Computed values

[r2SCAN+rVV10] isolated slab with 8 metal-atom layers built from bulk P42/nmc HfO2 in the (100) orientation, indexed on a 3.6 × 3.6 × 5.2 Å cell, with 3 × (O replaced by 2 F) on each face per 37 Å² cell (remark: not checked against measurements): energy of the crystal that it was cut from relative to the bulk monoclinic (P21/c) phase = 127.8 meV per cation
[PBE0-D3(BJ)//ωB97X-D3(BJ)] gas-phase oxidative addition RhCp(CO) + Si2H6 → Rh(SiH3)2Cp(CO) (remark: the same calculation in ωB97M-V missed its lab check on transition metals' reaction enthalpies): reaction enthalpy at 298 K = -262.7 kJ/mol
[rev-vdW-DF2] the reaction CH2NH2* → CH2NH* + H* on Si-terminated NiSi2(111) (remark: not checked against measurements): reaction energy (each species adsorbed separately) = 0.14 eV
[r2SCAN with HSE06 band edges] cuprite (Cu2O), H_O (remark: this method missed its lab check on levels): zero phonon line (hole capture at charge 0) = 1.14 eV, relaxation energy (hole capture at charge 0) = 0.17 eV, mean phonon energy (hole capture at charge 0) = 66 meV, classical barrier to nonradiative capture (hole capture at charge 0) = 1.35 eV, emission width at 300 K (hole capture at charge 0) = 0.27 eV
[PBEsol ΔSCF on r2SCAN+rVV10 geometries] amorphous SiO2 with 4.1 OH per nm², Cl atom (in Cl2Zr; bonded to Zr; one of 2 alike) of the adsorbed product of the step O-H* + O-ZrCl3* → (O)2ZrCl2* + HCl (earlier: ZrCl4 binds at O-H and loses Cl as HCl), coverage 0.69 per nm² (remark: its lab check passed, but had no case like this; one small patch, and a learned potential made the glass; the surface is metastable, as it has a lower form; the product may have lower forms): core-level Cl 2p3/2 binding energy (from the vacuum level of the adsorbate-free surface, calibrated to one measured line) = 205.17 eV
[r2SCAN with HSE06 band edges + a hydrogenic model with r2SCAN's band mass] CuAu-ordered AlGaAs2 (P-4m2), Li_i, an ordered alloy, in the growth that favours it most, with chemical potentials relative to the elements of -0.87 eV for Li (remark: a lower state may be missing; not checked against measurements): formation energy with Fermi level at valence band top (charge 0) = 1.36 eV
[HSE06 ΔSCF on r2SCAN geometries] low-density non-crystalline InGaZnO4 (mass density 5.53 g/cm³), In atom (with a share of the trapped electrons; neighbours O at 2.07 and 2.21 Å; nearest metal Ga at 2.78 Å; 3.59 Å from the defect) at interstitial H (charge -1; as a hydroxyl; nearest metals In at 2.6 Å, Ga at 2.6 Å, Ga at 3.1 Å, In at 3.3 Å and Ga at 3.4 Å) (remark: not checked against measurements; a learned potential made the glass; metals trap two of the electrons, and in HSE06 such forms are almost never as stable as charge +1; without the cell's charged background, about 0.2 eV higher per unit of positive charge): core-level In 3d binding-energy shift (relative to its element's mean in the defect-free film) = -0.01 eV
[HSE06 on r2SCAN geometries] hexagonal ZnO (P63mc), threading mixed (a+c) dislocation, Burgers vector 1/3⟨11-23⟩, line along [0001], glide plane (1-100), lowest core structure found, dipole array with cores 17 Å apart (remark: not checked against measurements; the lowest core is split in two, so its energy depends on the cell): line energy (core and elastic parts, mean of two unlike cores) = 1.783 eV/Å
[optB88-vdW//rev-vdW-DF2] *Al(C2H5)Cl2 → *AlCl2 + *C2H5 on the Al-terminated (110) facet of Al3Ti (remark: this method puts whole depositions too far uphill): reaction energy (each species adsorbed separately) = 0.34 eV
[rev-vdW-DF2] trifluoroacetylacetone (enol) adsorbed on bare NiSi(010), in the setting Pnma, whose b is the shortest axis, coverage 0.89 per nm², intact (remark: not checked against measurements; may include a relaxation of the slab itself; the thin slab distorts; the surface is metastable, as it has a lower form): adsorption energy (negative if bound) = -2.44 eV
[scalar-relativistic ωB97M-V] Y–Nb pair (neutral atoms, isolated), lowest electronic state found, spin-unrestricted (remark: the basis may hold a barely bound electron too tightly; unlike r2SCAN's): net number of unpaired spins (0.35 Å apart) = 2
[harmonic transition-state theory on RPBE//rev-vdW-DF2] the reaction Ru(acac)2* → Ru(CH3C(O)CHC(CH2)O)(acac)* + H* on Ru(0001), acac: acetylacetonate: log10 of the forward rate constant in s⁻¹ (200 °C) = 10.7, log10 of the forward rate constant in s⁻¹ (300 °C) = 11.1, log10 of the forward rate constant in s⁻¹ (400 °C) = 11.5, log10 of the backward rate constant in s⁻¹ (300 °C, per site at unit coverages) = 5.0
[r2SCAN ΔSCF on r2SCAN+rVV10 geometries] bare CoSi2(111) slab whose topmost trilayer is Si–Co–Si, Cl atom (bonded to Ta, and to Si of the surface; one of 2 alike) of intact adsorbed TaCl5, coverage 0.91 per nm² (remark: its lab check passed, but had no case like this; at best metastable, as a reacted form is lower): core-level Cl 2p3/2 binding energy (from the Fermi level, calibrated to one measured line) = 198.94 eV
[CCSD(T)//ωB97X-D3(BJ)] process TeOBr(g) + e⁻ → TeO(g) + Br⁺(g) + 2e⁻ (remark: not checked against measurements): thermochemical threshold energy at 0 K = 13.67 eV
[RPBE//rev-vdW-DF2] *SiICH3 → *CH3 + *SiI on the Si-terminated (10-12) facet of NbSi2 (remark: the surface itself rearranges): activation barrier from the adsorbed reactant = 1.11 eV
[DFT (r2SCAN)] non-crystalline Ga2O3, Ga atom (neighbours O at 1.87, 1.92, 1.92, 1.94 and 1.96 Å; nearest metal Ga at 2.84 Å; 4.3 Å from the defect) at interstitial H (charge 0; as a hydroxyl; nearest metals Ga at 2.1 Å, Ga at 2.4 Å, Ga at 2.6 Å, Ga at 2.9 Å and Ga at 3.4 Å) (remark: not checked against measurements; a learned potential made the glass; this method's Ga and In couplings were 30 to 70% too small in two measured radicals; the isotropic part lacks core polarization; this form is never the stable one in HSE06): isotropic ⁶⁹Ga hyperfine coupling = 42.0 MHz, principal ⁶⁹Ga hyperfine value (smallest in size) = 41.1 MHz, principal ⁶⁹Ga hyperfine value (middle in size) = 42.0 MHz, principal ⁶⁹Ga hyperfine value (largest in size) = 43.0 MHz
[r2SCAN+rVV10] single Pt atom on suspended single-layer 1T-SnS2 with one V_S in the top face, where it lands from above (remark: this method missed its lab check): height above the sheet's mid-plane = 1.50 Å
[HSE06-D3(BJ)//r2SCAN+rVV10] a-Si3N4 slab terminated by NH2 (4.3 nm⁻²) and NH (4.3 nm⁻²), reaction [C2F3O2]* + MoCl5 → Cl* + [C2F3O2]MoCl4 at a full inhibitor layer of CF3COOH (bound by CF3COOH + NH2* → C2O2F3* + NH3; 3.4 per nm²), 1.16 nm² cell (remark: not checked against measurements; its edge-sharing tetrahedra may be unusually reactive; one patch of a glass that a learned potential made; the slab has a lower form): transition-state energy (relative to the separated reactants) = 1.59 eV, activation barrier (from the adsorbed state) = 2.23 eV, reaction energy (from the separated reactants to the adsorbed products) = -0.24 eV, reaction energy (from the separated reactants to the separated products) = 0.32 eV
[RPBE] tetragonal WSi2 (I4/mmm), C11b structure, in shear on (001) along [100], other stresses relaxed (remark: the same calculation in r2SCAN missed its lab check; in r2SCAN an instability sets in before the peak): ideal shear strength (first peak of the true stress) = 36.1 GPa
[hybrid DFT (HSE06)] GaN, Ca_Ga-H_i, net spin 1 μB at charge +1 and 0 μB at charge 0 (remark: from an extrapolated curve; such values missed their lab check): relaxation energy (charge +1, from the geometry of charge 0) = 0.52 eV, Huang Rhys factor (charge +1, from the geometry of charge 0) = 14
[PBE0-D3(BJ)//ωB97X-D3(BJ)] gas-phase ion-pair formation e⁻ + PMe2(SMe) → PMe(SMe)⁺ + CH3⁻ + e⁻ (remark: not checked against measurements): thermochemical threshold energy at 0 K = 10.03 eV
[rev-vdW-DF2] reaction Co(tmeda)* → Co* + tmeda* on Co/Si-terminated CoSi(100), tmeda: tetramethylethylenediamine (remark: DFT didn't follow the whole path): Co-N distance in the transition state (breaking bond) = 2.96 Å, magnitude of the transition state's imaginary frequency (rigid slab) = 45 cm-1, net Bader charge on the adsorbate in the transition state = 0.12 e, zero-point correction to the forward barrier = -0.03 eV
[rev-vdW-DF2] CH3C(CH2)N adsorbed on θ-CuAl2(001) with Al termination: shortest bond from adsorbate C to surface Al = 2.20 Å, shortest bond from adsorbate N to surface Al = 1.90 Å, longest C-H bond length within the adsorbate = 1.10 Å, longest C-C bond length within the adsorbate = 1.51 Å, C-N bond length within the adsorbate = 1.35 Å
[r2SCAN+rVV10] Hf0.25Zr0.75O2 in the polar orthorhombic phase (space group Pca2_1, No. 29) with uncompensated V_O on 4.69% of O sites, stress-free, one quasi-random Zr24Hf8O61 cell: mean Bader charge of Hf = 2.71 e, mean Bader charge of Zr = 2.54 e, mean Bader charge of O = -1.35 e
[detailed balance with unit sticking on rev-vdW-DF2] O2 adsorbed on Si-terminated C54-TiSi2(111) (remark: this method missed its lab check on binding energies; some starts fell apart, so it may be short-lived): log10 of the desorption rate constant in s⁻¹ (200 °C) = -9.6, log10 of the desorption rate constant in s⁻¹ (300 °C) = -5.1, log10 of the desorption rate constant in s⁻¹ (400 °C) = -2.0
[r2SCAN+rVV10//rev-vdW-DF2] SiH2OH on the (110) surface of molybdenum (remark: the same calculation in rev-vdW-DF2 missed its lab check; some starts fell apart, so it may be short-lived): formation energy (against H2O(g), SiH4(g) and H2(g)) = -3.18 eV
[DFT (r2SCAN)] cubic TiN (Fm-3m), under a constant hydrostatic pressure of 8 GPa, in shear on (110) along [1-10], other stresses relaxed, stress and strain counted from the hydrostatic state: strain enthalpy (at 1.4% shear strain) = 1.6 meV/atom, strain enthalpy (at 3.5% shear strain) = 9.8 meV/atom, strain enthalpy (at 7% shear strain) = 38.1 meV/atom, strain enthalpy (at 10.5% shear strain) = 83.2 meV/atom
[DFT (PBEsol)] zinc blende AlN with Cr on 8.33% of the cation sites, stress-free, one quasi-random Al44Cr4N48 cell (remark: not checked against measurements): energy relative to the wurtzite phase = 16.6 meV per formula unit
[PBEsol on r2SCAN geometries] hexagonal InN (P63mc), I2 stacking fault on (0001), with 10×10²⁰ free electrons per cm³ (remark: not checked against measurements): fault energy = 58.1 mJ/m²
[HSE06 (partly with r2SCAN force constants) + T-matrix and Boltzmann transport] corundum (Al2O3), P_Al, neutral, 1e20 defects/cm³, averaged over directions (remark: the same calculation in r2SCAN missed its lab check): reduction of the lattice thermal conductivity at 300 K = 19 %, added thermal resistivity at 300 K = 6.3 m K/kW
[scalar-relativistic MP2] C–Se pair (neutral atoms, isolated), lowest electronic state found, relative to the separate atoms (remark: not checked against measurements): interaction energy (0.125 Å apart) = 9688.7 eV, interaction energy (0.15 Å apart) = 6979.3 eV, interaction energy (0.2 Å apart) = 3981.1 eV, interaction energy (0.25 Å apart) = 2518.9 eV, interaction energy (0.3 Å apart) = 1721.0 eV, interaction energy (0.35 Å apart) = 1203.7 eV
[ωB97M-V/SMD//B3LYP-D4] third transition state in the aqueous cleavage of the Si-O bond of Si(OH)2F-OSiH3 (a cluster model of SiO2) by water (helped by H2PO4⁻), 3 further explicit waters, etchant at 1 mol/L, associative path; at this point: Si-O breaks and H transfer: Si-O Wiberg bond order (bond to the leaving group) = 0.20, intrinsic atomic orbital charge on the central Si = 1.95 e, intrinsic atomic orbital charge on the leaving O = -0.89 e